compound  method  remark  result
the reaction CH2C(C)CH* → CH2C(C)C* + H* on Ru(10-15)  RPBE//rev-vdW-DF2  -  activation barrier relative to the adsorbed reactant 0.69 eV
SiHF(ads) → SiF(ads) + H(ads) on the Mo(110) surface  rev-vdW-DF2  this method missed its lab check  activation barrier relative to the adsorbed reactant 0.13 eV
formation of N(CH3)2* and SiH2* from SiH2N(CH3)2* on (10-11)-oriented hexagonal MoSi2 with a terminating Si layer  RPBE//rev-vdW-DF2  the surface itself rearranges; further bonds break past the saddle  activation barrier relative to the adsorbed reactant 0.39 eV
the reaction RhH(PF3)* → RhH* + PF3* on Rh(111)  r2SCAN+rVV10//rev-vdW-DF2  the same calculation in rev-vdW-DF2 missed its lab check; a ligand is bound by another atom than usual; the slab's lower magnetic state isn't used  activation barrier relative to the adsorbed reactant 0.23 eV
CF3CHO(ads) → CF3CO(ads) + H(ads) on the Ir(211) surface  optB88-vdW//rev-vdW-DF2  the same calculation in rev-vdW-DF2 missed its lab check  activation barrier relative to the adsorbed reactant 0.33 eV; apparent activation barrier, referenced to the gas-phase reactant -1.59 eV
formation of cyclo[CH(Si)CHCHCHCH]* and I* from cyclo[CH(SiI)CHCHCHCH]* on the NiSi(111) facet with Ni/Si termination  rev-vdW-DF2  this method missed its lab check; the surface itself rearranges  activation barrier relative to the adsorbed reactant 0.22 eV
the reaction Co(PF3)4* → Co(PF3)3* + PF3* on Si-terminated CoSi2(111)  rev-vdW-DF2  this method missed its lab check; the surface itself rearranges; the saddle is mainly another motion than the bond's breaking  activation barrier relative to the adsorbed reactant 0.46 eV
SiCl3I(ads) → SiCl3(ads) + I(ads) on Si-terminated C54-phase TiSi2(111)  RPBE//rev-vdW-DF2  the reactant is unbound in this method, so this means little  activation barrier relative to the adsorbed reactant 0.45 eV
reaction cyclo[CH(SiCl)CHCHCHCH]* → (Cp)* + SiCl* on Si-terminated ZrSi2(021) (axes c < a < b)  r2SCAN+rVV10//rev-vdW-DF2  the same calculation in rev-vdW-DF2 missed its lab check  activation barrier relative to the adsorbed reactant 0.38 eV
WBr* dissociation to W* and Br* on the W(110) surface  r2SCAN+rVV10//rev-vdW-DF2  the same calculation in rev-vdW-DF2 missed its lab check  activation barrier relative to the adsorbed reactant 0.29 eV
CHCC(ads) → CCC(ads) + H(ads) on the Ni(111) surface  rev-vdW-DF2  this method missed its lab check  activation barrier relative to the adsorbed reactant 1.16 eV
reaction AlH2(CH3)* → AlH2* + CH3* on Al-terminated γ-TiAl(110)  optB88-vdW//rev-vdW-DF2  the same calculation in rev-vdW-DF2 missed its lab check  activation barrier relative to the adsorbed reactant 0.92 eV; apparent activation barrier, referenced to the gas-phase reactant -1.02 eV
the reaction CH3N(CH2)CH3* → CH3N(CH)CH3* + H* on Al/Co-terminated CoAl(110)  optB88-vdW//rev-vdW-DF2  the same calculation in rev-vdW-DF2 missed its lab check  activation barrier relative to the adsorbed reactant 0.26 eV
bond cleavage in CHNH2* to yield NH2* and CH* on the Si-terminated HfSi(210) slab (bulk cell with b < c < a)  r2SCAN+rVV10//rev-vdW-DF2  the same calculation in rev-vdW-DF2 missed its lab check  activation barrier relative to the adsorbed reactant 0.97 eV
C2H6* → 2 CH3* on Al-terminated Al3Ti(110)  r2SCAN+rVV10//rev-vdW-DF2  the same calculation in rev-vdW-DF2 missed its lab check  activation barrier relative to the adsorbed reactant 2.81 eV; apparent activation barrier, referenced to the gas-phase reactant 2.61 eV